Calculated properties

compound  symmetry  case  method  remark  result
alpha-quartz SiO₂  P3₂21, trigonal  Si-site C next to the O vacancy, spin state with total moment 1 μB for defect charge -1 and 0 μB for defect charge -2  HISS + one-dimensional multiphonon theory with HSE06 coupling  it has rearranged away from the named sites; the repulsion is overstated; such values missed their lab check badly, and real capture can be far faster  electron capture cross-section σn at 300 K via direct multiphonon emission, defect charge q = -1 before capture 3.3e-21 cm²
bare Rh(111)  -  band of the antisymmetric Ru-C stretch of CH bonded to two C and Ru (mixed with the skeletal bend at CH bonded to two C and Ru; 2 modes per cell) at the reacting site after the step RuCp2 → Ru(C5H5)* + C5H5*, 1.0 nm² cell  PBEsol  not checked against measurements; the product may have lower forms  IR intensity per cell with the field normal to the surface 0.0 km/mol
Li/V co-substituted wurtzite AlN with cation-site fractions of 8.33% Li and 8.33% V  -  stress-free, Al₄₀Li₄V₄N₄₈ SQS supercell, one configuration  LDA  the same calculation in HSE06 missed its lab check; a structure has almost no gap, so the k-mesh may be too coarse  calculated energy band gap (counting any defect levels) 0.01 eV
hydroxylated monoclinic HfO₂(1̄11) surface bearing 2.3 terminal OH and 2.3 bridging OH per nm²  -  reaction O-H* + AlHMe2 → O-AlMe2* + H2 (first ligand exchange), lateral cell size 1.31 nm²  rev-vdW-DF2//r2SCAN+rVV10  r2SCAN+rVV10 missed its lab check on barriers  intrinsic activation energy (adsorbed state to transition state) 0.77 eV; barrier height measured from the separated reactants -1.54 eV; reverse activation energy relative to the adsorbed products 1.41 eV
wurtzite BeO  P63mc  F on O's site next to a vacancy of O, in its lowest form at each charge  HSE06  not checked against measurements  lowest diagonal component of the elastic dipole tensor in its principal axes, for charge state -1 and a Fermi level at the valence band edge (positive if it swells the crystal) 0.7 eV; intermediate principal value of the force dipole tensor (elastic dipole, positive for dilation of the crystal) in the -1 charge state, EF at the valence band top 0.9 eV; most positive principal value of the elastic dipole tensor for charge state -1, Fermi level pinned at the VBM (positive for an expansive defect) 17.3 eV
hydroxylated monoclinic ZrO2(-111), with 4.5 bridging OH per nm²  -  Mo atom (bonded to O and 4 Cl, and to 2 O of the surface) of intact adsorbed MoOCl4, coverage 0.75 per nm²  r2SCAN on r2SCAN+rVV10 geometries  a bond of the surface opens; less sure, as electrons probably drifted into a level that the hole pulls down  q_Bader(Mo) with the core hole (hole charge included) 2.11 e; increase in the adsorbate's Bader electron population with the core hole (an overestimate of the charge transfer) 0.51
CaF2  Fm-3m  Na on Ca's site, net spin 2 μB at charge +1 and 1 μB at charge 0  HSE06  the carrier changes its orbital on the way; from an extrapolated curve; such barriers missed their lab check, and real ones can be far lower  classical barrier to hole trapping by the defect in charge state 0, from configuration-coordinate curves 0.40 eV; Marcus activation energy for hole capture by the defect in charge state 0 0.42 eV
P vacancy (V_P) near the heterojunction of pseudomorphic In₀.₅Ga₀.₅P with GaAs(001)  -  In₀.₅Ga₀.₅P side of interface 1, d = 0.7 Å, NN = 3 Ga + 1 In  HISS  one site in one model; a metastable level in HSE06; the same calculation in HSE06 missed its lab check  E(+3/+2) − EV, with EV of GaAs 0.05 eV
the aqueous conversion of [MoO2(C2HO4)2(H2O)] (octahedral, singlet, ligand bound by 3 carboxyl O, protonated at carboxyl O ×2) to [MoO2(C2HO4)2] (octahedral, singlet, ligand bound by 4 carboxyl O, protonated at carboxyl O ×2)  -  balanced by liquid water; ligand, in any protonation state: oxalate  ωB97M-V/SMD//B3LYP-D4 with 12 explicit outer waters and a learned potential's vibrations  not checked against measurements; unsure by about 10 kJ/mol  change in standard Gibbs free energy at 25 °C 2.0 kJ mol⁻¹
RuAl(110) (clean surface)  -  F atom (in C4F3; bonded to C; F-C 1.34 Å) of reacted hexafluorobutadiene (split into 3 × F (on Al and Ru) and C4F3 (on Al and Ru)), adsorbed at an areal density of 1.00/nm²  r2SCAN ΔSCF on r2SCAN+rVV10 geometries  not checked against measurements; other products may be lower  ΔEB(F 1s) + Φ(adsorbate-free surface), relative to gaseous C₄F₆ F bonded to C at 1.35 Å -2.76 eV; initial-state part of the F 1s shift (relative to F bonded to C in gaseous C4F6, F-C 1.35 Å, after adding the adsorbate-free surface's work function) -0.15 eV; final-state (screening) part of the F 1s shift (relative to F bonded to C in gaseous C4F6, F-C 1.35 Å, after adding the adsorbate-free surface's work function) -2.61 eV
single layer Sn₂SSe of SnS type (upper: Sn and S, lower: Sn and Se)  -  structural relaxation initialized in a polar state  LDA  not checked against measurements  VBM energy with the top-side vacuum level set to zero -4.406 eV; EC − E_vac,top -3.537 eV
NO on Mo(110) precovered with 1.7 ethylbenzene molecules per nm²  -  1.75 nm² cell, PhEt: ethylbenzene  RPBE//rev-vdW-DF2  the same calculation in rev-vdW-DF2 missed its lab check on clean surfaces; the search may have missed a lower arrangement of the layer  adsorption energy E_ads (negative = bound) -2.96 eV
Mo₂N  I4₁/amd, tetragonal  free-standing (101) nanofilm (thickness 1.12 nm), conduction along [11̄1̄] at 300 K, slab of 18 atomic layers cleaved to leave Mo 0.94 Å above the underlying Mo/N plane on each face  PBEsol + non-self-consistent spin-orbit coupling on rescaled r2SCAN geometries  not checked against measurements  width-normalized ballistic conductance at ΔEF = -0.2 eV 5.16 G₀/nm; width-normalized ballistic conductance at ΔEF = -0.1 eV 4.89 G₀/nm; width-normalized ballistic conductance at ΔEF = +0.1 eV 6.12 G₀/nm; width-normalized ballistic conductance at ΔEF = +0.2 eV 7.19 G₀/nm
Ni(111) (clean surface)  -  ordered monolayer of the phosphonic acid C11H25O3P (R-PO(OH)2 → RPO3H* + ½ H2, R = undecyl), areal density 3.21 nm⁻², 1-molecule supercell  BEEF-vdW on rev-vdW-DF2 geometries  not checked against measurements  SAM formation energy per molecule vs the unfunctionalized surface and gas-phase precursor (negative if exothermic) -1.68 eV; bare-surface work function Φ0 5.28 eV
amorphous Si₄₆N₃₂C₂₆H₂₈ (SiCN:H, [H] = 21 at.%)  -  reaction Si-N + HCl → Si-Cl + H-N of one molecule with one Si-N bond, at one 1.71 Å bond picked for a low transition state and as typical, with the attacked Si bonded to 1 H and 3 N, and the leaving N to 1 H and 2 Si at angles of 92° and 131° to the bond  transition-state theory on r2SCAN+rVV10  not checked against measurements; the glass is a bond-switching model; this glass's gap and easiest reactions may be those of defects; may be several orders of magnitude too high; the highest of 2 saddles; the attacked bond doesn't fully break; no tunnelling or back reaction  log10(k/s⁻¹) at 25 °C, with the molecule already next to the bond 10.2; lg r at 25 °C (reaction frequency r per bond in s⁻¹, gas uptake equilibrated at 1 bar) 10.2
β-Si3N4(0001) with 6.0 NH2 and 6.0 NH per nm²  -  C atom (in C2H10N3Si; bonded to 3 H and N; one of 2 alike) of the adsorbed product of the step N-SiH(NMe2)2* + N2H4 → N-SiH(NMe2)(NHNH2)* + HNMe2 (earlier: SiH(NMe2)3 binds at N-H and loses NMe2 as HNMe2), coverage 0.67 per nm²  r2SCAN ΔSCF on r2SCAN+rVV10 geometries  its lab check passed, but had no case like this; the product may have lower forms  EB(C 1s) (adsorbate-free surface E_vac = 0, calibrated to one experimental line) 289.95 eV